{"formula": "ScPd2Cu", "sg": "P4/mmm", "xc": "PET-OMat-S (machine-learned potential)", "formation enthalpy [eV/atom]": -0.70}
{"formula": "La6Sn3O2", "sg": "I4/mmm", "xc": "r²SCAN", "DOS within ~0.4 eV of E_F [states/eV per atom]": 0.491}
{"formula": "Hg2SnSiP4", "sg": "I-4", "xc": "vdW-DF-C09", "atomic volume [Å³ per atom]": 23.2}
{"formula": "post-perovskite calcium stannate", "xc": "r2SCAN+SOC", "calculated minimum vertical band gap [eV]": 3.337}